DFT results

SnHfK₂Te₄ (P2/m) was studied in r2SCAN shifted to the HSE06 gap with spin–orbit coupling, where its refractive index at long wavelengths equals 3.34, its electronic permittivity equals 11.1, its birefringence at long wavelengths equals 1.078, its birefringence at 589 nm equals 0.526, its onset of direct absorption at 1 per μm equals 1.14 eV and its calculated onset above band gap equals 0.82 eV.

Within r2SCAN+rVV10 shifted to the HSE06 gap, Au₂BaGeS₄ (I222) is found to have a refractive index at long wavelengths of 2.53, an electronic permittivity of 6.43, a refractive index at 589 nm of 2.73, a birefringence at long wavelengths of 0.141, a birefringence at 589 nm of 0.150 and an onset of direct absorption at 1 per μm of 2.79 eV.

Within r2SCAN shifted to the HSE06 gap, ZnCa₃O₄ (Cmmm) is found to have a refractive index at long wavelengths of 1.90, an electronic permittivity of 3.61, a refractive index at 589 nm of 1.94, a birefringence at long wavelengths of 0.015, a birefringence at 589 nm of 0.016 and a Abbe number of 37.

Within r2SCAN shifted to the HSE06 gap, Sr3Ta4O12F2 (R-3m) is found to have a refractive index at long wavelengths of 1.97, an electronic permittivity of 3.87, a refractive index at 589 nm of 2.01, a birefringence at long wavelengths of 0.057, a birefringence at 589 nm of 0.066 and a Abbe number of 30.